Calculations on a random solid solution of MnMg0.75Al0.25Ge (space group P4/nmm) with r2SCAN yield a formation energy of -0.25 eV per atom.
With r2SCAN+rVV10, we obtain for Au(O2)F (space group C2221) a formation energy of -0.36 eV per atom.